Simulation summary

BaLa2In2O7 in P42/mnm, Ba vacancy by r2SCAN with HSE06 band edges → 300 K emission peak width (FWHM) for capture of a CBM electron by the -1 charge state 0.62 eV
HfS2 in P63/mmc, Al at the Hf position by r2SCAN+rVV10 with HSE06 band edges → 300 K emission peak width (FWHM) for capture of a CBM electron by the 0 charge state 0.48 eV
Li5ReO6 in C2/m, Zn at the Li position, at (x, y, z) = (0, 0.32, 0), Wyckoff 4g by r2SCAN with HSE06 band edges (remark: further charges may be stable) → emission FWHM at 300 K for hole capture in charge state 0 0.64 eV
HgCd3Cl8 in R-3m, Li on Cd's site by r2SCAN+rVV10 with HSE06 band edges (remark: further charges may be stable) → 300 K emission peak width (FWHM) for capture of a CBM electron by the 0 charge state 0.71 eV
Sr2AlNbO6 in Fm-3m, N on O's site by r2SCAN with HSE06 band edges → 300 K emission peak width (FWHM) for capture of a CBM electron by the 0 charge state 0.70 eV
MgCd3S4 in P-43m, Li at the Cd position by r2SCAN+rVV10 with HSE06 band edges → 300 K emission peak width (FWHM) for capture of a CBM electron by the 0 charge state 0.48 eV
La2ZnPtO6 in P21/c, La vacancy by r2SCAN with HSE06 band edges (remark: further charges may be stable) → 300 K emission peak width (FWHM) for capture of a CBM electron by the -2 charge state 0.53 eV
Ga4TiO8 in C2/m, Ga self-interstitial by r2SCAN with HSE06 band edges (remark: further charges may be stable) → emission FWHM at 300 K for hole capture in charge state +1 0.66 eV
SrO3 in Aea2, N at the O position, 4a position with (x, y, z) = (0, 0, 0.47) by r2SCAN with HSE06 band edges → emission FWHM at 300 K for hole capture in charge state -1 0.79 eV
wurtzite AlN, Mg at the Al position by DD-RSH-CAM (remark: further charges may be stable) → 300 K emission peak width (FWHM) for capture of a CBM electron by the 0 charge state 0.63 eV
SrSiO3 in Pm-3m, Co at the Sr position by r2SCAN with HSE06 band edges (remark: further charges may be stable) → 300 K emission peak width (FWHM) for capture of a CBM electron by the +1 charge state 0.87 eV
MgGeN2 in I-42d, Al at the Ge position by r2SCAN with HSE06 band edges (remark: further charges may be stable) → 300 K emission peak width (FWHM) for capture of a CBM electron by the 0 charge state 0.51 eV